Task: estimate the r²SCAN+rVV10 result for K2ZnSbH (P21/m).
Answer: electrons per atom (filled shells, K 3p) 6.0, band centre from the valence band top (filled shells, K 3p) -14.29 eV, electrons per atom (filled shells, Zn 3d) 10, band centre from the valence band top (filled shells, Zn 3d) -6.77 eV, electrons per atom (filled shells, Sb 5s) 1.8 and band centre from the valence band top (filled shells, Sb 5s) -8.05 eV